Simulation summary

* surface-hydroxylated m-HfO2(-111) (2.3 OH_t and 2.3 OH_br per nm²), surface Hf atom (bonded to 5 O, and to C of the adsorbate; 1.6 Å below the adsorbate-free surface's top heavy atom) beside intact adsorbed C2H2, adsorbate coverage of 0.76 per nm²: PBEsol ΔSCF on r2SCAN+rVV10 geometries (remark: its lab check passed, but had no case like this; a bond of the surface opens; less sure for a transition metal in a compound) EB(Hf 4f7/2) − EB(substrate Hf 4f7/2) -0.20 eV